DFT results

1. Pd₂ZnAl (Fm3̄m): r2SCAN density 9.02 g/cm³, energy above competing phases 12 meV/atom, cohesive energy 4.06 eV/atom, states at Fermi level 0.34 per eV per atom
2. Cs₆SCl (C2/m): vdW-DF3-opt2 density 2.61 g/cm³, energy above competing phases 62 meV/atom, states at Fermi level 0.54 per eV per atom
3. ordered Ba₀.₅Sr₁.₅ScGaO₅ (P2₁): r2SCAN density 5.04 g/cm³, energy above competing phases 5 meV/atom, cohesive energy 5.82 eV/atom
4. K₂BeSe₂ (Ibam): r2SCAN+rVV10 density 3.11 g/cm³, energy above competing phases -49 meV/atom, cohesive energy 3.47 eV/atom
5. Zn₃BeS₄ (Pmn2₁): r2SCAN density 3.81 g/cm³, energy above competing phases 12 meV/atom, cohesive energy 3.53 eV/atom
6. ThMgNi4 (F-43m): r2SCAN density 9.33 g/cm³, energy above competing phases -27 meV/atom, cohesive energy 4.73 eV/atom, states at Fermi level 0.36 per eV per atom
7. Be₂Al₂O₅ (C222₁): r2SCAN density 3.53 g/cm³, energy above competing phases 150 meV/atom, cohesive energy 6.25 eV/atom
8. Pt₂Au₄Al (I4/mmm): r2SCAN density 17.59 g/cm³, energy above competing phases 12 meV/atom, cohesive energy 4.44 eV/atom, states at Fermi level 0.25 per eV per atom
9. Cu₅(AsO₄)₃ (C2/c): r2SCAN+U density 5.00 g/cm³, energy above competing phases 14 meV/atom
10. GaGeP (P3m1): r2SCAN density 4.54 g/cm³, energy above competing phases 38 meV/atom, cohesive energy 3.68 eV/atom
11. WZ aluminium arsenide: r2SCAN density 3.70 g/cm³, energy above competing phases 6 meV/atom, cohesive energy 3.85 eV/atom [expt.: AlAs (sphalerite, F-43m): cohesive energy = 172.35 kcal/mol (heat of atomization from formation and evaporation heats); AlAs (zincblende, F-43m): density = 3.76 g/cm³]
12. samarium orthotantalate (Cmc2₁): r2SCAN density 8.25 g/cm³, energy above competing phases 62 meV/atom [expt.: SmTaO4 (C2/c): density = 8.55 g/cm³ (X-ray diffraction)]